DFT results

BaCuScS3 in Cmcm, orthorhombic, mobile electrons
functional: HSE06 with spin–orbit coupling
highest power factor over relaxation time (300 K): 3.9 ×10¹⁰ W/(m K² s)
highest power factor over relaxation time (600 K): 11 ×10¹⁰ W/(m K² s)
highest power factor over relaxation time (900 K): 20 ×10¹⁰ W/(m K² s)